At the DFT (r2SCAN) level, manganese disilicide (I4/mcm) (remark: without LO-TO splitting) shows a highest zone-center phonon frequency of 421 cm-1.